Calculated properties

At the HSE06+D3 level, a sheet of Ga4TeSeS2 (space group Pm) (1 layer) shows a cleavage energy of 0.18 J/m².